DFT-r2SCAN predicts that Ca₂In [P6₃/mmc] has a bulk modulus of 31 GPa.

r2SCAN+rVV10 gives Rb₃Y₂UTe₆ [C2/m] a magnetization of 0.078 T.